DFT results

| crystal | symmetry | system | theory | remark | result |
|---|---|---|---|---|---|
| monoclinic Ti₄Co₂CuIn₄ | P2/m | - | r2SCAN | - | DOS within ~0.4 eV of E_F 0.659 states/eV per atom |
| tetragonal TiZnPt₁₀P₂ | I4/mmm | - | optPBE-vdW | - | DOS within ~0.4 eV of E_F 0.344 states/eV per atom |
| TaWAl10 | P312 | - | PBEsol | - | elastic stiffness constant C33 266.5 GPa; elastic stiffness constant C44 98.46 GPa; ν_VRH 0.200; polycrystalline P-wave velocity 6.635 km/s; polycrystalline shear wave velocity 4.062 km/s; Debye temperature Θ_D from the average sound velocity 535.0 K |
| WMo2TaO8 | P2/m | - | PBEsol | - | mean atomic volume 11.1 A^3/atom |
| hexagonal hafnium(IV) sulfide | P6₃/mmc | - | r²SCAN+D3(BJ) | - | mean atomic volume 22.1 A^3/atom |
| tetragonal YZr₄O₁₀ | I4/m | - | r2SCAN | - | lattice constant a 8.143 Å; lattice constant c 5.151 Å; ρ 5.967 g cm⁻³; average nearest-neighbor distance 2.206 Å; minimum first-shell distance around Zr 2.193 Å; largest Zr–ligand distance in the first coordination shell 2.234 Å |
| monoclinic MgIn₂Se₂Te₂ | C2 | (001) plane strained biaxially by -3.6% | OFR2 | - | orientationally averaged effective hole mass (harmonic average) 0.272 m0 |
| monoclinic Sr₃RuO₆ | C2/m | uniaxial strain ∥ [100]: -1% | PET-OMat-S (machine-learned potential) | - | strain energy E_s 0.625 meV/atom; uniaxial normal stress (compression negative) -1.336 GPa |
| orthorhombic Zr₄CoGa₃ | Pmm2 | - | BEEF-vdW | doubtful: it includes the strain energy of another functional's geometry | ΔH_f -0.49 eV/atom |
| Ba2SrRuO6 | R-3 | - | MACE-MPA-0 (machine-learned potential) | - | bulk elastic modulus 96 GPa |
| triclinic manganese fluorotitanate | P1̄ | (010) plane strained biaxially by -1% | PBEsol+DMFT | - | maximum PM-phase persistent d-shell moment 4.892 Bohr magnetons; largest instantaneous d-shell magnetic moment 4.903 Bohr magnetons |
| monoclinic CsLiCdSe₂ | Cm | - | r2SCAN | - | mean atomic volume 29.1 A^3/atom |
| tetragonal Ba₃Hf₂S₇ | I4/mmm | - | PET-OMat-S (machine-learned potential) | - | lowest zone-center optical phonon frequency (negative if imaginary) 30.63 cm^-1 |
| NpBr3 | P63/m | +0.8% biaxial strain in the (0001) plane | r2SCAN | - | magnetization M 1.00 μB/atom |
| monoclinic MnHgCl₂ | C2/m | - | PBEsol+U | - | maximum local spin moment 4.692 Bohr magnetons |
| rhombohedral CdZn₄Te₅ | R3̄m | - | PET-OMAD-S (machine-learned potential) | - | elastic stiffness constant C44 31.87 GPa; ν_VRH 0.347; polycrystalline P-wave velocity 3.384 km/s; polycrystalline shear wave velocity 1.637 km/s; Debye temperature Θ_D from the average sound velocity 191.3 K |
| orthorhombic Ta₄CoNi | F222 | - | PBEsol | - | DOS within ~0.4 eV of E_F 0.898 states/eV per atom; relative energy vs. Cmme ordering -2.388 meV/atom |
| tetragonal Tl₂SbBi | P4̄m2 | - | rSCAN | - | theoretical VBM–CBM gap 0.00 eV |
| trigonal In₂AlN₂As | P3m1 | (0001) plane strained biaxially by +1% | HSE06 | - | theoretical VBM–CBM gap 0.00 eV |
| KCdCO3H | P-6m2 | on the lattice of KCdCO3F | SCAN | - | orientationally averaged effective hole mass (harmonic average) 1.416 m0 |
| tetragonal Hf₃Mn₂Pd | P4/mmm | - | r2SCAN | - | DOS within ~0.2 eV of E_F 0.384 states/eV per atom |
| rhombohedral GaAl₃BP₅ | R3m | (101̄0) plane strained biaxially by +0.5% | PET-MAD-S 1.6 (machine-learned potential) | - | strain energy E_s 0.645 meV/atom; mean in-plane stress (negative in compression) 1.026 GPa |
| monoclinic C₉H₄IN₃S₂ | P2₁/c | - | mTASK | - | orientationally averaged effective hole mass (harmonic average) 7.521 m0 |
| monoclinic GeSeTe | P2₁/m | - | r²SCAN+rVV10 | - | theoretical VBM–CBM gap 0.00 eV |